DFT results

Compound	Case	Functional	Remark	Energy of the uncleaved crystal above the bulk monoclinic phase (space group P21/c) [meV per cation]
slab model of the tetragonal HfO<sub>2</sub> (112) surface (P42/nmc, free-standing, 8 cation layers)	indexed on a 3.6 × 3.6 × 5.2 Å cell, with 1 × (O replaced by 2 Cl) on each face per 36 Å² cell	PBEsol on r2SCAN+rVV10 geometries	not checked against measurements	134.8